Simulation summary

## baddeleyite-type HfO2, zirconium–vacancy defect pair (Zr_Hf–V_O), O site with Hf coordination number 3 and average bond distance 2.08 Å, supercell moment 1 μB for charge +1, 0 μB for charge 0, metastable atomic arrangement for charge 0
HSE06 + one-dimensional multiphonon theory results
remark: other routes probably dominate; such values missed their lab check badly, and real capture can be far faster
direct multiphonon capture cross-section at 300 K (electron capture at charge +1): 1.1e-16 cm²
direct multiphonon capture cross-section at 150 K (electron capture at charge +1): 1.1e-16 cm²
direct multiphonon capture cross-section at 450 K (electron capture at charge +1): 1.4e-16 cm²
direct multiphonon capture coefficient at 300 K (electron capture at charge +1): 1.1e-09 cm³/s
activation energy of the capture cross-section near 300 K (electron capture at charge +1): 0.01 eV

## beta-Si3N4 in P63/m, P on Si's site next to interstitial H, net spin 0 μB at charge 0 and 1 μB at charge -1
HSE06 + one-dimensional multiphonon theory results
remark: it has rearranged away from the named sites; one charge is never the lowest (negative U); from an extrapolated curve; such values missed their lab check badly, and real capture can be far faster
direct multiphonon capture cross-section at 300 K (electron capture at charge 0): 1.5e-15 cm²
direct multiphonon capture cross-section at 150 K (electron capture at charge 0): 1.9e-15 cm²
direct multiphonon capture cross-section at 450 K (electron capture at charge 0): 1.4e-15 cm²
direct multiphonon capture coefficient at 300 K (electron capture at charge 0): 2.1e-08 cm³/s
activation energy of the capture cross-section near 300 K (electron capture at charge 0): -0.01 eV